First-principles data

* SiOCH model surface of methylated a-SiO2 (2.8 Si-CH3/nm², 1.4 OH/nm²), HfI4 adsorbed, 1.45 nm² surface unit cell: transition-state theory on ωB97M-V//r2SCAN+rVV10 (remark: not checked against measurements; one patch of a glass that a learned potential made; the slab may have a lower form) Arrhenius activation energy Ea,des for desorption of the intact molecule, T = 250 °C 1.05 eV, 150 °C rate constant for desorption as the intact molecule, as log10(k/s⁻¹) 5.4, 250 °C rate constant for desorption as the intact molecule, as log10(k/s⁻¹) 7.8, 350 °C rate constant for desorption as the intact molecule, as log10(k/s⁻¹) 9.4, 450 °C rate constant for desorption as the intact molecule, as log10(k/s⁻¹) 10.5
* β-Si3N4(0001) with 6.0 OH and 6.0 NH per nm², MoO2Cl2 adsorbed on a full inhibitor layer of (dimethylamino)trimethylsilane (bound by SiMe3(NMe2) + H* → SiC3H9* + C2H7N; 2.0 per nm²), less one molecule per cell,, 1.50 nm² cell: transition-state theory on rev-vdW-DF2//r2SCAN+rVV10 (remark: not checked against measurements; the slab has a lower form; with estimated vibrations) Arrhenius activation energy Ea,des for desorption of the intact molecule, T = 400 °C 0.53 eV, 250 °C rate constant for desorption as the intact molecule, as log10(k/s⁻¹) 11.9, 400 °C rate constant for desorption as the intact molecule, as log10(k/s⁻¹) 13.0